Calculations on an O atom (bonded to 3 Ga; 2.97 Å from the defect) at an O vacancy holding one H (charge +1; as H on metal; the missing O was bonded to 3 Ga; nearest metals Ga at 1.9 Å, Ga at 2.0 Å, Ga at 2.3 Å, Ga at 3.4 Å and Ga at 3.4 Å) in gallium zinc oxide (amorphous, 5 Ga per 1 Zn) with LAK on r²SCAN geometries (remark: such values missed their lab check; a learned potential made the glass) yield a C_Q(¹⁷O) of 3.40 MHz.